Computed values

[r2SCAN+rVV10] hydroxylated α-cristobalite SiO2(101) (single silanols, 4.9 OH/nm²), band of the Si-O stretch of OH bonded to Si (mixed with the motion of the slab's own bonds; 3 modes per cell) at the reacting site after the step Al-O-H* + HfCl4 → Al-O-HfCl3* + HCl (earlier: AlMe3 monomer binds at O-H and loses Me as CH4, then H2O replaces the grafted group's Me with OH, releasing CH4 (twice)), cell area 1.6 nm² (remark: the product may have lower forms): avg. bond length (stretching bonds) = 1.618 Å, Cartesian force constant of the bonded pair projected onto the bond axis = 28.3 eV/Å², share of the assigned vibration in the band = 75 %